{"formula": "Na2CeSbTe4", "sg": "P2/m", "xc": "r2SCAN+rVV10", "electrons per atom (filled shells, Ce 5d)": 1.8, "electrons per atom (filled shells, Ce 4f)": 1.2, "band centre from the valence band top (filled shells, Ce 4f) [eV]": -0.17, "electrons per atom (filled shells, Sb 5s)": 2.0, "band centre from the valence band top (filled shells, Sb 5s) [eV]": -9.01, "electrons per atom (filled shells, Sb 5p)": 2.6}